CoPdSi (P4/nmm), (100) surface, 7.0 Å film
functional: r2SCAN
work function: 4.76 eV

Bi8 Pd3 Pt1(0001) (#148), 7.8 Å thick layer
functional: r2SCAN
work function: 4.13 eV

ordered MgIn0.8Al0.2(110) (#123), 9.0 Å thick layer
functional: LDA
work function: 4.14 eV

Mn2Fe3 (C2/m), (100) surface, 11.5 Å film
functional: PBEsol
work function: 4.18 eV